{"formula": "cubic aluminium phosphide", "case": "Y_Al defect", "xc": "DD-RSH-CAM", "closest yttrium–phosphorus distance, charge state +2 [Å]": 2.71, "off-center displacement of Y (charge state +2) [Å]": 0.91, "closest yttrium–phosphorus distance, charge state +1 [Å]": 2.63, "off-center displacement of Y (charge state +1) [Å]": 0.57, "closest yttrium–phosphorus distance, charge state 0 [Å]": 2.59, "off-center displacement of Y (charge state 0) [Å]": 0.15}
{"formula": "zinc-blende boron phosphide", "sg": "F-43m, #216", "case": "Y_B defect", "xc": "r²SCAN", "closest yttrium–phosphorus distance, charge state +2 [Å]": 2.41, "off-center displacement of Y (charge state +2) [Å]": 0.81, "closest yttrium–phosphorus distance, charge state +1 [Å]": 2.42, "off-center displacement of Y (charge state +1) [Å]": 0.82, "closest yttrium–phosphorus distance, charge state 0 [Å]": 2.46, "off-center displacement of Y (charge state 0) [Å]": 0.81}
{"formula": "zinc-blende gallium(III) phosphide", "sg": "F-43m, #216", "case": "Y_Ga defect", "xc": "HSE06", "remark": "this charge state isn't settled", "closest yttrium–phosphorus distance, charge state 0 [Å]": 2.58, "off-center displacement of Y (charge state 0) [Å]": 0.23}